Calculated properties

Crystal, Space group, Method, Result
Ti₄As₃, "I4̄3d, #220", r²SCAN, plasma frequency 2.56 eV; rms Fermi velocity 2.22 ×10⁵ m/s; resistivity times mean free path 17.9 ×10⁻¹⁶ Ω m²
ordered Sr₀.₅Ca₀.₅Ag₂In, "R3̄m, #166", r²SCAN, plasma frequency 5.63 eV; rms Fermi velocity 8.63 ×10⁵ m/s; resistivity times mean free path 14.0 ×10⁻¹⁶ Ω m²; lowest plasma frequency 4.85 eV; highest plasma frequency 5.98 eV; resistivity times mean free path along best axis 12.8 ×10⁻¹⁶ Ω m²
LiAc₂PtO₆, "P2₁/c, #14", r²SCAN, plasma frequency 1.13 eV; rms Fermi velocity 1.11 ×10⁵ m/s; resistivity times mean free path 46.7 ×10⁻¹⁶ Ω m²; lowest plasma frequency 1.03 eV; highest plasma frequency 1.23 eV; resistivity times mean free path along best axis 40.2 ×10⁻¹⁶ Ω m²
Y₄SbTeSe₂, "P2/m, #10", r2SCAN+rVV10, plasma frequency 3.69 eV; rms Fermi velocity 5.95 ×10⁵ m/s; resistivity times mean free path 22.8 ×10⁻¹⁶ Ω m²; lowest plasma frequency 3.29 eV; highest plasma frequency 3.89 eV; resistivity times mean free path along best axis 20.7 ×10⁻¹⁶ Ω m²
Sc₂Ru₃Si₅, "Ibam, #72", r²SCAN, plasma frequency 1.51 eV; rms Fermi velocity 3.33 ×10⁵ m/s; resistivity times mean free path 76.4 ×10⁻¹⁶ Ω m²; lowest plasma frequency 0.85 eV; highest plasma frequency 1.98 eV; resistivity times mean free path along best axis 46.3 ×10⁻¹⁶ Ω m²
ordered Mg₁.₅Zn₀.₅Ag₃, "P2₁/m, #11", r²SCAN, plasma frequency 6.93 eV; rms Fermi velocity 10.8 ×10⁵ m/s; resistivity times mean free path 11.6 ×10⁻¹⁶ Ω m²; lowest plasma frequency 6.28 eV; highest plasma frequency 7.60 eV; resistivity times mean free path along best axis 9.88 ×10⁻¹⁶ Ω m²
Zr2Pt2Au, P4/mbm, r²SCAN, plasma frequency 4.24 eV; rms Fermi velocity 4.61 ×10⁵ m/s; resistivity times mean free path 13.6 ×10⁻¹⁶ Ω m²; lowest plasma frequency 3.63 eV; highest plasma frequency 5.25 eV; resistivity times mean free path along best axis 10.2 ×10⁻¹⁶ Ω m²
Y₂IrZnC, "P4/mmm, #123", r²SCAN, plasma frequency 4.03 eV; rms Fermi velocity 4.66 ×10⁵ m/s; resistivity times mean free path 16.0 ×10⁻¹⁶ Ω m²; lowest plasma frequency 3.88 eV; highest plasma frequency 4.32 eV; resistivity times mean free path along best axis 13.9 ×10⁻¹⁶ Ω m²
TiTaZn, "Cmme, #67", r²SCAN, plasma frequency 4.56 eV; rms Fermi velocity 3.96 ×10⁵ m/s; resistivity times mean free path 10.4 ×10⁻¹⁶ Ω m²; lowest plasma frequency 3.37 eV; highest plasma frequency 5.47 eV; resistivity times mean free path along best axis 7.02 ×10⁻¹⁶ Ω m²
Pd₂Au₅Al, "Pbam, #55", r²SCAN, plasma frequency 5.19 eV; rms Fermi velocity 8.10 ×10⁵ m/s; resistivity times mean free path 16.0 ×10⁻¹⁶ Ω m²; lowest plasma frequency 4.70 eV; highest plasma frequency 5.77 eV; resistivity times mean free path along best axis 13.2 ×10⁻¹⁶ Ω m²
Ti₄RhN₂, "Cmcm, #63", r²SCAN, plasma frequency 3.13 eV; rms Fermi velocity 3.36 ×10⁵ m/s; resistivity times mean free path 17.6 ×10⁻¹⁶ Ω m²; lowest plasma frequency 2.09 eV; highest plasma frequency 3.74 eV; resistivity times mean free path along best axis 12.9 ×10⁻¹⁶ Ω m²
V₄ZnGeN₂, "P6̄m2, #187", r²SCAN, plasma frequency 2.68 eV; rms Fermi velocity 2.66 ×10⁵ m/s; resistivity times mean free path 20.6 ×10⁻¹⁶ Ω m²; lowest plasma frequency 1.09 eV; highest plasma frequency 3.19 eV; resistivity times mean free path along best axis 14.9 ×10⁻¹⁶ Ω m²
Hf₂AlSn₃, "Amm2, #38", r²SCAN, plasma frequency 3.44 eV; rms Fermi velocity 5.82 ×10⁵ m/s; resistivity times mean free path 26.9 ×10⁻¹⁶ Ω m²; lowest plasma frequency 2.74 eV; highest plasma frequency 4.49 eV; resistivity times mean free path along best axis 17.5 ×10⁻¹⁶ Ω m²
Pd4Sn, Fdd2, r²SCAN, plasma frequency 4.63 eV; rms Fermi velocity 5.40 ×10⁵ m/s; resistivity times mean free path 12.8 ×10⁻¹⁶ Ω m²; lowest plasma frequency 4.49 eV; highest plasma frequency 4.80 eV; resistivity times mean free path along best axis 12.3 ×10⁻¹⁶ Ω m²
Sc₄Co₂Sn₅, "P2/m, #10", r²SCAN, plasma frequency 3.65 eV; rms Fermi velocity 5.32 ×10⁵ m/s; resistivity times mean free path 20.8 ×10⁻¹⁶ Ω m²; lowest plasma frequency 2.44 eV; highest plasma frequency 5.05 eV; resistivity times mean free path along best axis 11.4 ×10⁻¹⁶ Ω m²
Ti₂GaSi₃, "Amm2, #38", r²SCAN, plasma frequency 3.50 eV; rms Fermi velocity 4.59 ×10⁵ m/s; resistivity times mean free path 21.2 ×10⁻¹⁶ Ω m²; lowest plasma frequency 2.70 eV; highest plasma frequency 4.52 eV; resistivity times mean free path along best axis 14.4 ×10⁻¹⁶ Ω m²
Sc11Pt4Ga9, Cmmm, r²SCAN, plasma frequency 3.09 eV; rms Fermi velocity 4.00 ×10⁵ m/s; resistivity times mean free path 23.5 ×10⁻¹⁶ Ω m²; lowest plasma frequency 1.89 eV; highest plasma frequency 4.53 eV; resistivity times mean free path along best axis 12.3 ×10⁻¹⁶ Ω m²
Ti6Ir5Cu, Cmmm, r²SCAN, plasma frequency 4.14 eV; rms Fermi velocity 3.54 ×10⁵ m/s; resistivity times mean free path 11.2 ×10⁻¹⁶ Ω m²; lowest plasma frequency 3.64 eV; highest plasma frequency 4.96 eV; resistivity times mean free path along best axis 8.45 ×10⁻¹⁶ Ω m²
LaPdIn₅, "P4/mmm, #123", r²SCAN, plasma frequency 5.27 eV; rms Fermi velocity 7.77 ×10⁵ m/s; resistivity times mean free path 14.5 ×10⁻¹⁶ Ω m²; lowest plasma frequency 4.46 eV; highest plasma frequency 5.64 eV; resistivity times mean free path along best axis 13.0 ×10⁻¹⁶ Ω m²
W₂Rh₉Pt, "P4/mmm, #123", r²SCAN, plasma frequency 5.14 eV; rms Fermi velocity 4.30 ×10⁵ m/s; resistivity times mean free path 8.81 ×10⁻¹⁶ Ω m²; lowest plasma frequency 3.91 eV; highest plasma frequency 5.66 eV; resistivity times mean free path along best axis 7.38 ×10⁻¹⁶ Ω m²
La₂TaIr₃Si₄, "P4̄m2, #115", r²SCAN, plasma frequency 3.43 eV; rms Fermi velocity 3.52 ×10⁵ m/s; resistivity times mean free path 16.9 ×10⁻¹⁶ Ω m²; lowest plasma frequency 2.32 eV; highest plasma frequency 3.86 eV; resistivity times mean free path along best axis 14.2 ×10⁻¹⁶ Ω m²
ordered BaAu₂Ge₀.₅Si₁.₅, "P4̄m2, #115", r²SCAN, plasma frequency 4.80 eV; rms Fermi velocity 6.77 ×10⁵ m/s; resistivity times mean free path 15.1 ×10⁻¹⁶ Ω m²; lowest plasma frequency 3.32 eV; highest plasma frequency 5.39 eV; resistivity times mean free path along best axis 11.8 ×10⁻¹⁶ Ω m²
Co2RhGa3, P4/mmm, r²SCAN, plasma frequency 4.22 eV; rms Fermi velocity 5.93 ×10⁵ m/s; resistivity times mean free path 17.6 ×10⁻¹⁶ Ω m²; lowest plasma frequency 2.98 eV; highest plasma frequency 4.72 eV; resistivity times mean free path along best axis 13.8 ×10⁻¹⁶ Ω m²
Au₂SbF₈, "C2/m, #12", r2SCAN+rVV10, plasma frequency 2.56 eV; rms Fermi velocity 7.55 ×10⁵ m/s; resistivity times mean free path 56.5 ×10⁻¹⁶ Ω m²; lowest plasma frequency 0.06 eV; highest plasma frequency 4.43 eV; resistivity times mean free path along best axis 18.9 ×10⁻¹⁶ Ω m²